Calculated properties

ZnHgMgSe3 (space group P3m1, no. 156)
functional: r²SCAN
CBM effective mass: 0.09 m₀

ScLa3Se4O4 (space group C2, no. 5)
functional: HSE
remark: doubtful
CBM effective mass: 0.47 m₀

VMgI4 (space group R-3m, no. 166)
functional: LDA (VWN)
remark: doubtful
CBM effective mass: 1.62 m₀

Ca3SbBrCl2 (space group P4/mmm, no. 123)
functional: r²SCAN
CBM effective mass: 0.42 m₀

ScNaH4 (space group Cmcm, no. 63)
functional: r²SCAN
CBM effective mass: 1.17 m₀

ordered K0.75Rb0.25SrBi (space group I4mm, no. 107)
functional: GGA-PBEsol
CBM effective mass: 0.15 m₀

HgCd5Se4Te2 (space group P3m1, no. 156)
functional: TASK
CBM effective mass: 0.11 m₀

Rb2TeCl6 (space group I4/m, no. 87)
functional: r²SCAN+D3(BJ)-ATM
CBM effective mass: 0.61 m₀

Cs2TeCl4IBr (space group I4mm, no. 107)
functional: PBEsol+D3
CBM effective mass: 0.38 m₀

Zr2TiSe3S3 (space group P1, no. 1)
functional: HSE06+D3(BJ)
remark: doubtful
CBM effective mass: 0.47 m₀

In4Ba3O9 (space group R-3, no. 148)
functional: SCAN+rVV10
CBM effective mass: 0.27 m₀

CdGe2Cl6 (space group C2/m, no. 12)
functional: SCAN+rVV10
CBM effective mass: 0.67 m₀

Pb2Na2S3 (space group C2/m, no. 12)
functional: GGA-PBEsol
CBM effective mass: 0.49 m₀

VMg5O6 (space group C2/m, no. 12)
functional: r²SCAN+rVV10
CBM effective mass: 0.36 m₀

MgCa2PAs (space group Cmc21, no. 36)
functional: r²SCAN
CBM effective mass: 0.38 m₀

Ag2TeBr6 (space group R-3, no. 148)
functional: HSE06+D3(BJ)
CBM effective mass: 1.81 m₀